clean Si(001)-2×1, band of the Si-H stretch of SiH bonded to three Si (one mode per cell) at the reacting site after the step SiH3CH3(g) → SiH2CH3* + H* (at neighbouring atoms of two dimers in one row (bare Si and bare Ge)), 2.4 nm² cell; PBEsol (remark: the product may have lower forms); mean length of the stretching bonds: 1.509 Å
(101) surface of low cristobalite (SiO2) carrying 2.4 Me3SiO and 2.4 OH groups per nm², band of the symmetric Si-C stretch of CH3 bonded to Si (mixed with the motion of the slab's own bonds; 4 modes per cell), 1.6 nm² per periodic cell; r2SCAN+rVV10 (remark: one of several forms of this termination); mean length of the stretching bonds: 1.860 Å; Cartesian force constant between the bond's two atoms (along the bond): 15.2 eV/Å²
NH2/NH-terminated β-Si3N4(0001) (6.0 NH2 nm⁻², 6.0 NH nm⁻²), band of the N-C stretch of CH2 bonded to C and N (mixed with the N-C stretch of CH3 bonded to N; rock of CH3 bonded to C; 2 modes per cell) at the reacting site after the step N-H* + Hf(NEtMe)4 → N-Hf(NEtMe)3* + HNEtMe, 1.5 nm² per periodic cell; rev-vdW-DF2 (remark: the product may have lower forms); mean length of the stretching bonds: 1.458 Å